Calculated properties

A substitutional Cr impurity at the Al site in aluminum antimonide was studied in r2SCAN+rVV10 with HSE06 band edges (remark: this method missed its lab check), where its highest stable charge equals 1 e and its lowest stable charge equals -2 e. Within DFT-r2SCAN, calcium- and silicon-codoped wurtzite GaN, with 8.33% and 8.33% of cation sites occupied, respectively (single-domain, fully relaxed Ga₄₀Ca₄Si₄N₄₈ supercell, one special quasi-random structure) (remark: the same calculation in r2SCAN+rVV10 missed its lab check) is found to have a piezoelectric constant d33 of 3.1 pm/V, a piezoelectric constant d31 of -1.5 pm/V, a piezoelectric constant d15 of -3.7 pm/V and a piezoelectric constant d33,f of a clamped film (along c) of 2.15 pm/V. the reaction CH₂C(O)CHC(CH₂)O* + O* → CH₂C(O)CHC(CH)O* + OH* on the Mo(321) surface was studied in RPBE//rev-vdW-DF2 (remark: not checked against measurements), where its reaction energy (each species adsorbed separately) equals 0.12 eV. Within r2SCAN+rVV10 with HSE06 band edges, a substitutional Na impurity at the As site in monoclinic arsenic triselenide (4e site, 3-fold Se coordination, ⟨d⟩ = 2.42 Å) is found to have a transition level above valence band (0/-2) of 1.20 eV and a transition level below conduction band (0/-2) of 0.80 eV. An inhibitor layer of 3-hexyne (bound by hexyne → C6H9* + ½ H2) on bare Cu(111) surface (in-plane cell area 1.48 nm²) was studied in optB88-vdW//r2SCAN+rVV10 (remark: r2SCAN+rVV10 missed its lab check on layers' densities and losses), where its saturation coverage (until sites run out or further molecules gain over 0.7 eV less than the first) equals 3.4 molecules per nm². Within DFT-r2SCAN, substitutional N in silicon (lowest formation energy configuration for each q) is found to have a relaxation volume (charge +1, Fermi level at the valence band top) of -25.5 Å³, a relaxation volume (charge +1, Fermi level at the conduction band bottom) of -28.3 Å³, a slope of the formation energy with tensile biaxial strain in the (001) plane (charge +1, Fermi level at the valence band top) of 195 meV/% and a slope of the formation energy with tensile strain under uniaxial stress along [110] (charge +1, Fermi level at the valence band top) of 91 meV/%. Within CCSD(T) with measured sublimation enthalpies and rev-vdW-DF2's formation energy of the solid, the reaction 2 Ni(CH2CHCH2)2(g) + 4 SiHCl3(g) → Ni2Si(s) + 3 SiCl4(g) + 4 CH3CHCH2(g) is found to have a reaction enthalpy at 298 K of -4.55 eV. Within r2SCAN+rVV10, MoCl5 adsorbed on a full inhibitor layer of aniline (bound by aniline → C6H6N* + H*; 2.7 per nm²) on bare Pnma-NiSi(010) (b < a, c) (in-plane cell area 1.13 nm²) (remark: the slab has a lower form) is found to have a shortest distance from the molecule's Cl to an inhibitor's H of 2.42 Å, a shortest distance from the molecule's Cl to the surface's Ni of 2.41 Å, a shortest distance from the molecule's Cl to the surface's Si of 2.27 Å, a height of the precursor's Mo above the undisturbed layer's top heavy atom of -0.7 Å and a net Bader charge of the adsorbed molecule of -1.34 e. Hf(MeCp)2Me(OMe) adsorbed on β-Si3N4(0001) with 6.0 NH2 and 6.0 NH per nm² (coverage 0.67 per nm², intact) was studied in r2SCAN+rVV10, where its shortest nonbonded distance from adsorbate Hf to surface H equals 3.17 Å and its largest change in Hf-C bond length on adsorption equals 0.016 Å. gaseous Ru(CO)(PH3) (name: carbonyl(phosphine)ruthenium) was studied in binary-encounter-Bethe (BEB) theory on Hartree-Fock orbitals with an ωB97M-V threshold (remark: not checked against measurements; Hartree-Fock's electronic state may differ from DFT's; a ground state's spin is unsure), where its total electron-impact ionization cross section at 50 eV equals 13.3 Å², its total electron-impact ionization cross section at 70 eV equals 13.9 Å², its total electron-impact ionization cross section at 100 eV equals 13.5 Å², its total electron-impact ionization cross section at 200 eV equals 10.8 Å², its total electron-impact ionization cross section at 500 eV equals 6.40 Å² and its total electron-impact ionization cross section at 1000 eV equals 3.90 Å². A substitutional Pt impurity at the Cu site in cuprite cuprous oxide was studied in r2SCAN with HSE06 band edges (remark: spin-orbit coupling matters here, and is left out; less sure for a partly filled d or f shell), where its transition level above valence band (0/-1) equals 1.40 eV and its transition level below conduction band (0/-1) equals 0.63 eV. Within r2SCAN+rVV10, hexafluorobutadiene adsorbed on a free monolayer of WSe2 (molecular adsorbate, areal density 0.66 nm⁻²) is found to have a deformation energy of the surface of 0.00 eV, a deformation energy of the adsorbate of 0.01 eV, an interaction energy of the deformed adsorbate and surface of -0.42 eV and a nonlocal dispersion term of the adsorption energy of -0.32 eV.